Simulation summary

With HSEsol+SOC, we obtain for the (110) surface of WRuGe2 (space group Fm-3m) (8.6 Å film) an electron work function of 4.54 eV.

Calculations on a neutral yttrium monovacancy (V(Y)) (site 2 of 2) in Y2SrTe4 (space group No. 10) (28-atom cell) with r2SCAN meta-GGA (remark: doubtful: the moment doesn't fit the electron count, so bands are partly filled on this k-mesh) yield a total spin moment per cell of 1.779 Bohr magnetons and a largest atomic spin magnetic moment of 0.199 Bohr magnetons.

Calculations on a neutral aluminum monovacancy (V(Al)) in copper aluminum diselenide (space group No. 84) (32-atom cell, from the pure elements) with r2SCAN+D3(BJ)-ATM (remark: doubtful: the cell, or its vacuum, may be too small for this result) yield a defect formation enthalpy ΔHf of 2.86 eV.

With DFT (PBEsol), we obtain for the (10-10) facet of Co4MoNb (space group No. 164) (4.0 Å film) a mean NN distance of 2.341 Å, a slab thickness d between the centres of the outermost atoms of 2.739 Å and a shortest interatomic distance d_min of 2.279 Å.

With PET-MAD-S 1.6 (machine-learned potential), we obtain for SnPd2Sc (space group No. 194) (remark: without LO-TO splitting) a highest-frequency Γ mode without LO–TO splitting of 212 cm⁻¹.

Calculations on a neutral oxygen monovacancy (V(O)) (site 2 of 3) in Ru2O5 (space group No. 12) (28-atom cell) with HSE06 hybrid DFT yield an average DOS within approximately ±0.4 eV of the Fermi level of 0.296 states/eV per atom.

With r2SCAN meta-GGA, we obtain for Al3In2P3S3 (space group No. 25) a hole effective mass (harmonic mean over directions) of 1.094 m0, a VRH shear modulus G of 26.51 GPa, a Young's modulus (Voigt–Reuss–Hill average) of 67.88 GPa, a νH of 0.280, an isotropic aggregate VP of 5.174 km/s and a polycrystalline transverse sound velocity of 2.858 km/s.

Calculations on BiBaLiI5Cl (space group No. 1) with SevenNet-l3i5 (machine-learned potential) yield a polycrystalline transverse sound velocity of 1.080 km/s and a ΘD (elastic) of 102.7 K.